Calculated properties

r2SCAN run on Ta2O5 (space group Pmmm) finished: net moment = 0.00 μB/atom